Calculated properties

Crystal	Space group	Case	Functional	Electron effective mass m* [m₀]
BaO8P2Sr2	R-3m, #166	under biaxial strain of +3% in the (0001) plane	PBE	0.42